Simulation summary

According to r2SCAN with HSE06 band edges, a B substitutional on O (B_O) in cuprite Cu₂O has a most positive stable charge state of 1 e and a lowest stable charge state of -1 e.